ordered Sn0.5Si0.5O2 [Cmmm] / revPBE / calculated energy band gap 1.60 eV